[r2SCAN] Ba2PuRuO6 [Fm-3m]: atomic volume = 15 A^3/atom